DFT results

Within r²SCAN-L, MgY3C (magnesium yttrium carbide) (Pm-3m) is found to have a computed energy gap of 0.00 eV.

Hf2TiSiC4 (P3m1) was studied in r²SCAN, where its computed energy gap equals 1.09 eV.

Within PBEsol, CsO4Br (F-43m) is found to have a computed energy gap of 3.12 eV.

the Cr-Ir compound CrIr3 (Pm-3m) (+3% uniaxial deformation along [111]) was studied in r²SCAN, where its computed energy gap equals 0.00 eV.